Within r²SCAN, Si0.95Ca0.05O0.39N1.04 glass (remark: a learned potential made the glass) is found to have a dielectric constant κ (static) of 7.74. Al2O3-Nb2O5-HfO2 glass (28.7 mol% Al2O3 and 26.4 mol% Nb2O5, balance HfO2) was studied in r²SCAN (remark: a learned potential made the glass), where its dielectric constant κ (static) equals 13.5. Within r²SCAN, Si0.65Al0.35O0.48N0.9 glass (remark: a learned potential made the glass) is found to have a dielectric constant κ (static) of 8.60. Within r²SCAN, Se54Sb27Si19 glass (remark: a learned potential made the glass) is found to have a dielectric constant κ (static) of 14.6. Within r²SCAN, Al0.51Si0.28Zr0.14Hf0.07O0.97N0.52 glass (remark: a learned potential made the glass) is found to have a dielectric constant κ (static) of 12.0. Within r²SCAN, Al2O3-SiO2-CaO glass (31.9 mol% SiO2 and 29.2 mol% CaO, balance Al2O3) (remark: a learned potential made the glass) is found to have a dielectric constant κ (static) of 8.52. ZrO2-HfO2-SiO2-Y2O3 glass (17.9 mol% HfO2, 17.9 mol% SiO2 and 5.3 mol% Y2O3, balance ZrO2) was studied in r²SCAN (remark: a learned potential made the glass), where its dielectric constant κ (static) equals 17.6. Within r²SCAN, Te71Ge17In12 glass (remark: a learned potential made the glass) is found to have a dielectric constant κ (static) of 32.5. Within r²SCAN, Te65Si35 glass (remark: a learned potential made the glass) is found to have a dielectric constant κ (static) of 11.5. Within r²SCAN, HfO2-SiO2-Al2O3 glass (38.6 mol% SiO2 and 13.6 mol% Al2O3, balance HfO2) (remark: a learned potential made the glass) is found to have a dielectric constant κ (static) of 9.80. BaO-TeO2 glass (45 mol% BaO, balance TeO2) was studied in r²SCAN (remark: a learned potential made the glass), where its dielectric constant κ (static) equals 13.0. Within r²SCAN, amorphous Al58Zr35Hf7 oxide (remark: a learned potential made the glass) is found to have a dielectric constant κ (static) of 15.4. Ti0.49Te0.51O2 glass was studied in r²SCAN (remark: a learned potential made the glass), where its dielectric constant κ (static) equals 21.9. ZrO2-Al2O3-HfO2-Nb2O5 glass (19.3 mol% HfO2, 16.9 mol% Al2O3 and 3.6 mol% Nb2O5, balance ZrO2) was studied in r²SCAN (remark: a learned potential made the glass), where its dielectric constant κ (static) equals 20.7. amorphous Zr32Si28La22Hf18 oxide was studied in r²SCAN (remark: a learned potential made the glass), where its dielectric constant κ (static) equals 15.9. TiO2-Ta2O5 glass (28.2 mol% Ta2O5, balance TiO2) was studied in r²SCAN (remark: a learned potential made the glass), where its dielectric constant κ (static) equals 25.1.